Ru substituting for Si at the (011) twin boundary in MnP-type NiSi, one solute atom per 0.66 nm² by RPBE (remark: not checked against measurements) -> solute binding energy at the most stable site relative to a substitutional site in bulk NiSi, negative if bound -0.16 eV
gas-phase dissociative electron attachment e⁻ + AsMe2(NEt2) → AsMe(NEt2)⁻ + CH3 by PBE0-D3(BJ)//ωB97X-D3(BJ) (remark: not checked against measurements) -> E<sub>th</sub> (thermochemical, 0 K) 1.88 eV
non-crystalline InGaZnO<sub>4</sub>, H atom (neighbours Zn at 1.78 Å (which has 3 O), In at 1.92 Å (5 O); nearest O at 2.59 and 2.71 Å) at an O vacancy holding one H (charge 0; as H on metal; the missing O was bonded to 1 In, 1 Ga and 2 Zn; nearest metals Ga at 2.0 Å, Zn at 2.2 Å, In at 2.3 Å, Zn at 2.4 Å and In at 3.5 Å) by DFT-r2SCAN (remark: not checked against measurements; a learned potential made the glass; it may ionize in a larger cell; this form is never the stable one in HSE06) -> Fermi contact term of the ¹H hyperfine interaction 69.9 MHz, smallest-magnitude eigenvalue of the ¹H hyperfine matrix 65.4 MHz, ¹H hyperfine coupling tensor principal component (intermediate in magnitude) 66.1 MHz, ¹H A-tensor principal value (largest by absolute value) 78.0 MHz
Mg-doped AlP (F-43m, 7.6×10²⁰ cm⁻³, 3.12% of Al sites substituted), periodic charge-neutral doping, pristine r2SCAN lattice constants, SOC not included by DFT-r2SCAN (remark: not checked against measurements) -> VBM position above E<sub>F</sub> in the charged, jellium-compensated undoped cell with the same hole count 0.129 eV
Al(CH3CH(CH2)CH3)2(acac) adsorbed on Al/Cu-terminated θ-CuAl2(101), acac: acetylacetonate by detailed balance with unit sticking on optB88-vdW//rev-vdW-DF2 (remark: the same calculation in rev-vdW-DF2 missed its lab check on binding energies) -> log10 k<sub>des</sub> (s⁻¹) at 200 °C 6.0, log10 k<sub>des</sub> (s⁻¹) at 300 °C 8.5, log10 k<sub>des</sub> (s⁻¹) at 400 °C 10.3
ordered Hf<sub>0.5</sub>Zr<sub>0.5</sub>O<sub>2</sub> (Pc, #7), La<sub>Hf</sub>–Vac<sub>O</sub>, polar orthorhombic, layer-by-layer Hf/Zr ordering on (001), defect charge +1, O site (nearest neighbors: 2 Hf at 2.04–2.13 Å, 1 Zr at 2.17 Å) by DFT-r2SCAN -> average Bader charge of 2 O atoms 3.0 Å from the defect center -1.33 e, net Bader charge of one zirconium atom located 3.1 Å from the centre of the defect 2.61 e, net Bader charge of one oxygen atom located 3.1 Å from the centre of the defect -1.36 e, average Bader charge of 2 O atoms 3.3 Å from the defect center -1.33 e, net Bader charge of one oxygen atom located 3.4 Å from the centre of the defect -1.33 e, net Bader charge of one oxygen atom located 3.7 Å from the centre of the defect -1.35 e
planar-constrained hexagonal h-ZnO with 8.33% of the cations replaced by Cd, 0% biaxial strain relative to the wurtzite phase's (0001) plane, one Zn<sub>44</sub>Cd<sub>4</sub>O<sub>48</sub> SQS cell by r2SCAN+rVV10 -> average Bader charge of Zn 1.30 e, average Bader charge of Cd 1.23 e, average Bader charge of O -1.30 e
subsurface interstitial H under the Si-terminated C49-TiSi2(021) surface, axes a < c < b, 1.2 H atoms/nm², most stable site 2.37 to 4.73 Å deep by rev-vdW-DF2 (remark: the real surface would probably be partly covered by its own adatoms) -> max. host atom displacement 0.19 Å, energy penalty for host lattice deformation 0.19 eV
2H-AlN, Ga<sub>Al</sub>–Li<sub>Al</sub>, charge +1, spin 3/2, about Cs symmetry, nucleus: Al with 4 N at 1.87 to 1.90 Å, 1.9 Å from the atom with the most spin, mean of 2 alike by DFT-HSE06 (remark: the isotropic part lacks core polarization) -> smallest-magnitude principal component of A(²⁷Al) -8.27 MHz, ²⁷Al principal hyperfine constant A<sub>ii</sub> (middle in magnitude) -9.40 MHz, largest-magnitude principal component of A(²⁷Al) -9.53 MHz
a-In–Ga–Zn–O with cation ratio In:Ga:Zn = 2:1:2, Zn atom (bonded to 4 O; 2.61 Å from the defect) at an O vacancy (charge 0; the missing O was bonded to 2 In and 1 Zn; nearest metals In at 1.9 Å, Zn at 2.3 Å, Zn at 2.6 Å, In at 2.7 Å and Zn at 3.2 Å) by DFT-r2SCAN (remark: such values missed their lab check; a learned potential made the glass; it may ionize in a larger cell; the sign means little, as η is near 1) -> ⁶⁷Zn quadrupolar coupling constant C_Q -18.4 MHz, quadrupolar asymmetry 0.94
4H-SiC (P63mc), Mn on Si's site, 4H polytype, quasi-cubic (k) Si site, charge -1, 4 unpaired electrons, no free-carrier scattering, 1e20 defects/cm³, averaged over directions by HSE06 (partly with r2SCAN force constants) + T-matrix and Boltzmann transport (remark: the same calculation in r2SCAN missed its lab check on dopants that give free carriers; leaves out scattering by the defect's spin or reorientation; rough, as its electronic state depends on the k-points) -> phonon thermal conductivity at 300 K with the defect's mass mismatch but unchanged force constants 311 W/m-K
hydroxylated monoclinic HfO2(-111), with 2.3 terminal OH and 2.3 bridging OH per nm², band of the O-H stretch of OH bonded to two Hf (one mode per cell) at the reacting site before the step O-MoF5* + H2O → O-MoF4(OH)* + HF (earlier: MoF6 binds at O-H and loses F as HF), 1.3 nm² cell by rev-vdW-DF2 (remark: other bonds also changed, which the equation doesn't show) -> mean bond length ⟨r⟩ of the stretching bonds 0.970 Å
bare Ru(0001) surface, C atom (bonded to 3 H and N) of intact adsorbed HNEtMe, 0.99 nm⁻² coverage by RPBE ΔSCF on r2SCAN+rVV10 geometries (remark: not checked against measurements) -> core-level C 1s binding-energy shift (relative to C bonded to 3 H and N in gaseous HNEtMe, after adding the adsorbate-free surface's work function) -0.82 eV
1L h-BN, reaction NH3 → NH2* + H* (dissociative adsorption), cell area 1.35 nm² by transition-state theory on HSE06-D3(BJ)//r2SCAN+rVV10 (remark: r2SCAN+rVV10 missed its lab check on barriers) -> log10 reaction rate (s⁻¹ per free site, from the gas, 1 Torr, 100 °C) -20.3, log10 reaction rate (s⁻¹ per free site, from the gas, 1 Torr, 200 °C) -15.7, log10 reaction rate (s⁻¹ per free site, from the gas, 1 Torr, 300 °C) -12.6, log10 reaction rate (s⁻¹ per free site, from the gas, 1 Torr, 400 °C) -10.4, lg(k/s⁻¹) for passage over the barrier from the adsorbed state at 100 °C -14.4
alpha-quartz SiO<sub>2</sub>, Mg<sub>Si</sub>–Sn<sub>Si</sub>, charge -1, spin 1/2, about C1 symmetry, nucleus: Mg with 4 O at 1.82 to 2.01 Å, part of the defect, 2.01 Å from the atom with the most spin by DFT-HSE06 (remark: HSE06, which gave the structure, may spread the hole too far; the isotropic part lacks core polarization) -> magnesium-25 hyperfine interaction along the principal axis of weakest coupling 3.39 MHz, ²⁵Mg A-tensor eigenvalue ranked second by absolute value 3.76 MHz, largest-magnitude principal value of the ²⁵Mg hyperfine tensor 4.01 MHz
In-Ga-O in the amorphous phase (In:Ga at. ratio 2:1), O atom (neighbours In at 2.06 Å (which has 6 O), In at 2.18 Å (6 O), In at 2.24 Å (6 O), In at 2.48 Å (5 O); 2.58 Å from the defect) at an O vacancy holding one H (charge +1; as H on metal; the missing O was bonded to 2 In and 1 Ga; nearest metals Ga at 1.9 Å, In at 2.1 Å, In at 2.7 Å, In at 3.3 Å and In at 3.5 Å) by LAK on r2SCAN geometries (remark: such values missed their lab check; a learned potential made the glass) -> C_Q (e²qQ/h) of ¹⁷O -3.03 MHz, quadrupolar asymmetry 0.47